DFT results

- 4-atom Au cluster on the bare NiAl(110) surface, lowest-energy 2D structure, lying flat: r²SCAN+rVV10 shortest Au-Au distance within the cluster 2.81 Å, shortest distance to a surface Ni atom 2.50 Å, net Bader charge on the cluster -2.52 e, net Hirshfeld spin moment on the cluster 0.0 μB, adhesion energy against the free cluster frozen in this shape (positive if bound) 9.34 eV